Formula  System  Method  Remark  Harmonic wavenumber [cm^-1]
bare Ir(111)  gain peak (mostly the O-H stretch of weakly hydrogen-bonded OH bonded to two Ir) in the infrared difference spectrum (after less before, reacting groups only, field normal to the surface, 20 cm-1 line width) of the step H2O → OH* + H* (H2O dissociates at a bond to H), 1.0 nm² cell  r2SCAN+rVV10  such values missed their lab check in r2SCAN+rVV10; the product may have lower forms  3612
uncovered (0001) face of cobalt  band of the S-C stretch of CH2 bonded to C and S (one mode per cell) at the reacting site after the step EtSH → SEt* + H* (EtSH dissociates at a bond to H), in-plane cell area of 0.8 nm²  DFT (PBEsol)  such values missed their lab check in r2SCAN+rVV10; the product may have lower forms  624